Simulation summary

InGa3Se3S in Pm, sheet, 2 layers / PBEsol+D3 (remark: doubtful) / CBM depth below vacuum 3.82 eV
rhombohedral platinum diselenide (PtSe$_{2}$) in R$\bar{3}$m, No. 166, two-dimensional structure, 3 layers / rev-vdW-DF2 / CBM depth below vacuum 4.84 eV
trigonal InGaSSe in P3m1, No. 156, two-dimensional structure, 2 layers / rVV10 (remark: doubtful) / CBM depth below vacuum 5.30 eV
monoclinic BaSn$_{5}$Te$_{6}$ (010) surface in C2/m, No. 12, 20.4 Å film / r2SCAN / CBM depth below vacuum 4.40 eV
Cd4SnSe5 in I4/mmm, (100) surface, 8.0 Å film / HSE06 / CBM depth below vacuum 3.92 eV
triclinic ordered SnS$_{0.5}$Se$_{1.5}$ in P$\bar{1}$, No. 2, two-dimensional structure, 2 layers / rev-vdW-DF2 / CBM depth below vacuum 5.72 eV
HgTlCl, (100) film, about 9 Å thick (on the ordered crystal's own axes) / HISS / CBM depth below vacuum 3.79 eV
Pt3S2Te2Se2, sheet / PBEsol / CBM depth below vacuum 4.36 eV
ZnSnF6 in R-3, (10-10) surface, 7.6 Å film / HSE06 / CBM depth below vacuum 5.77 eV
Li2O in P42/mnm, (110) surface, 12.1 Å film / PBEsol / CBM depth below vacuum 1.02 eV
trigonal Cs$_{2}$CaCdI$_{6}$ (10$\bar{1}$0) surface in P$\bar{3}$m1, No. 164, 14.3 Å film / r2SCAN+D4 / CBM depth below vacuum 2.78 eV
rhombohedral sodium hydrosulfide (NaHS) in R3m, No. 160, (11$\bar{2}$0) surface, 15.5 Å film / r2SCAN+D4 / CBM depth below vacuum 1.77 eV
Sr2PdO4 in Pbam, (010) surface, 14.6 Å film / HSE06 / CBM depth below vacuum 2.52 eV
monoclinic In$_{3}$Ga$_{3}$SeTe$_{5}$ in Cm, No. 8, two-dimensional structure, 2 layers / PBEsol+D3(BJ) (remark: doubtful) / CBM depth below vacuum 3.86 eV
Ba2OHI, (100) film, about 12 Å thick (on the ordered crystal's own axes) / HSE06 / CBM depth below vacuum 1.18 eV
ilmenite-type ZnSnO3 in R-3, (0001) surface, 14.0 Å film / LDA / CBM depth below vacuum 5.48 eV
MgPSe3 in R-3, sheet, 3 layers / HSEsol / CBM depth below vacuum 3.64 eV
monoclinic Na$_{2}$Tl$_{3}$Br$_{5}$ (110) surface in C2/m, No. 12, 8.4 Å film / HSE03 / CBM depth below vacuum 2.34 eV
orthorhombic ordered ZnS$_{0.6}$Se$_{0.4}$ (100) surface in Imm2, No. 44, 7.7 Å film / PBEsol / CBM depth below vacuum 3.67 eV
rhombohedral Mg$_{2}$Cd$_{3}$S$_{3}$Te$_{2}$ (11$\bar{2}$0) surface in R3m, No. 160, 4.3 Å film / HSE06 / CBM depth below vacuum 3.16 eV
monoclinic SbGaS$_{2}$Te (010) surface in Cc, No. 9, 13.9 Å film / PBEsol / CBM depth below vacuum 4.21 eV
monoclinic WMo$_{3}$Se$_{4}$Te$_{4}$ in Cm, No. 8, two-dimensional structure, 1 layer / LDA (remark: doubtful) / CBM depth below vacuum 4.35 eV
trigonal Hf$_{2}$CN$_{4}$ (11$\bar{2}$0) surface in P$\bar{3}$m1, No. 164, 8.8 Å film / WC / CBM depth below vacuum 3.02 eV
α-Ga2O3 in R-3c, (0001) surface, 6.7 Å film / HSE06@PBE / CBM depth below vacuum 3.46 eV; vs experiment: Ga2O3 (C2/m): electron affinity 4 eV
tetragonal Ag$_{2}$AlBO$_{4}$ (100) surface in I$\bar{4}$, No. 82, 7.2 Å film / LDA / CBM depth below vacuum 4.88 eV
SnSSe in P63mc, sheet, 1 layer / rev-vdW-DF2 (remark: doubtful) / CBM depth below vacuum 5.63 eV
rhombohedral In$_{3}$Al$_{2}$P$_{3}$Sb$_{2}$ (11$\bar{2}$0) surface in R3m, No. 160, 4.2 Å film / AM05 / CBM depth below vacuum 3.47 eV
tetragonal Zr$_{2}$TiO$_{6}$ (100) surface in P4$_{2}$/mnm, No. 136, 4.8 Å film / HISS+SOC / CBM depth below vacuum 3.25 eV
orthorhombic strontium iodide (SrI$_{2}$) in Pbca, No. 61, (010) surface, 22.7 Å film / PBEsol+D3(BJ) / CBM depth below vacuum 2.55 eV
TiSn4S5Se5, neutral Se vacancy (site 1 of 5) in a sheet, 30-atom cell / PBEsol (remark: doubtful: it relaxed to a cell whose proportions differ from the given one's by over 8%) / CBM depth below vacuum 5.25 eV
tetragonal germanium (Ge) in P4$_{2}$/mnm, No. 136, (110) surface, 9.2 Å film, hydrogen-capped / LDA / CBM depth below vacuum 3.74 eV
triclinic Ca$_{2}$MnN$_{3}$ (001) surface in P$\bar{1}$, No. 2, 11.5 Å film / HSE06 (remark: doubtful) / CBM depth below vacuum 3.17 eV